[ωB97M-V/SMD//B3LYP-D4] the second transition state in the aqueous cleavage of the Si-Si bond of SiF3-SiH2PH2 (a cluster model of phosphorus-doped silicon) by OH⁻, 3 further explicit waters, etchant at 1 mol/L, associative path; at this point: Si-Si breaks: Si-Si Wiberg bond order (bond to the leaving group) = 0.22, q_IAO(central Si) = 2.02 e, charge of the departing Si atom in the intrinsic atomic orbital basis = -0.18 e